DFT results

## lanthanum zirconate pyrochlore, +2% (001) biaxial strain, out-of-plane dimension fixed
HSE06 results
computed E_gap: 5.58 eV

## SnO2 (tin dioxide) (P21)
DD-RSH-CAM results
computed E_gap: 5.67 eV
observed: SnO2 (tetragonal): band gap = 3.6 eV (bulk value)

## Ca2ZrPdO6 (Fm-3m), on the lattice of Ba2ZrPdO6
CAM-B3LYP results
computed E_gap: 5.97 eV

## cadmoselite (cadmium selenide), shear strain of +2.25% between the [0001] and [11-20] directions
LAK results
computed E_gap: 1.24 eV
observed: unstrained CdSe (wurtzite, P63mc): band gap = 1.73 eV